Calculated properties

Within r2SCAN+rVV10, tetragonal CoGa3(111) with a hexagonal Ni3N(0001) overlayer is found to have an interface separation energy of 3.39 J/m², a shortest nearest-neighbor distance across the interface of 2.23 Å and a contact potential V_c of 1.04 eV.
Within r2SCAN+rVV10, the interface between Cu(111) and PbF2(111) is found to have an equilibrium interface separation d_eq of 2.15 Å.
P21/c Ba2TiO4(10-1) on P21/m ZrS3(001) was studied in r2SCAN+rVV10 with HSE06 band edges, where its hole barrier from Ba2TiO4 into ZrS3 equals 0.13 eV and its electron barrier from ZrS3 into Ba2TiO4 equals 3.93 eV.
cubic CuI(110) with a cubic InAs(110) overlayer was studied in r2SCAN+rVV10 with HSE06 band edges (remark: not checked against measurements), where its hole barrier from InAs into CuI equals 0.34 eV and its electron barrier from CuI into InAs equals -1.93 eV.
Within r2SCAN+rVV10, tetragonal HgCdTe2(100) [zincblende (110)] with a cubic InSb(110) overlayer, lattice match 2 is found to have an interface separation work (W_sep) of 0.89 J/m², a distance between the closest film and substrate atoms of 2.78 Å and an interface dipole Δ of -0.06 eV.
Within r2SCAN+rVV10 with HSE06 band edges, Cmcm Sr2Ta2O7(010) on Pnma GdGaO3(001) (remark: 4f levels left out) is found to have a hole barrier from Sr2Ta2O7 into GdGaO3 of -1.03 eV and an electron barrier from GdGaO3 into Sr2Ta2O7 of -2.50 eV.
Within HSE06 with spin–orbit coupling, the Zn0.125Mg0.875S0.125Se0.875/Zn0.875Cd0.125S0.0625Se0.9375 heterojunction, coherently strained to (001)-oriented GaAs is found to have an electron barrier from Zn0.125Mg0.875S0.125Se0.875 into Zn0.875Cd0.125S0.0625Se0.9375 of -0.397 eV, a hole barrier from Zn0.125Mg0.875S0.125Se0.875 into Zn0.875Cd0.125S0.0625Se0.9375 of -0.758 eV, a calculated band gap of Zn0.125Mg0.875S0.125Se0.875 of 3.329 eV and a calculated band gap of Zn0.875Cd0.125S0.0625Se0.9375 of 2.173 eV.
Within r2SCAN with HSE06 band edges, a film of Ta3Rh on amorphous ZrO2 (remark: a learned potential made the glass; doubtful) is found to have a p-type Schottky barrier height of 3.917 eV.